Calculated properties

PBEsol run on SnGe2C (R3m), at 4 GPa finished: atomic volume = 18.5 Å³ per atom